Calculated properties

A defect pair of Mn replacing Ga and Cd replacing Ga in gallium nitride (charge -1, spin 2, about Cs symmetry, nucleus: Ga with 4 N at 1.90 to 1.96 Å, 3.2 Å from the atom with the most spin, mean of 2 alike) was studied in r2SCAN on HSE06 geometries, where its CQ(⁶⁹Ga) equals -9.50 MHz and its spin-up minus spin-down electron count in the atom's Voronoi cell equals 0.015 electrons.
A defect pair of Li replacing Ga and Fe replacing Ga in beta-gallium oxide (charge -2, spin 5/2, on the Ga site with 6 O at a mean 2.00 Å and the Ga site with 6 O at a mean 2.00 Å, about C1 symmetry, nucleus: Ga with 4 O at 1.79 to 1.88 Å, 3.23 Å from the atom with the most spin) was studied in DD-PBE0 on HSE06 geometries, where its CQ(⁶⁹Ga) equals -23.5 MHz and its spin-up minus spin-down electron count in the atom's Voronoi cell equals 0.011 electrons.